When a vacant Al site near the interface of SiO2 on both polar faces of Al0.25Ga0.75N (5.9 Å into the Al0.25Ga0.75N from interface 1, the metal face, (0001), of Al0.25Ga0.75N against SiO2, at a site bonded to 4 N, Fermi level at the VBM of Al0.25Ga0.75N, against fcc Al) is calculated with HISS (remark: one site in one model; a hybrid's energy for a metal is a doubtful reference; not checked against measurements), the formation energy (charge -1) is 10.93 eV.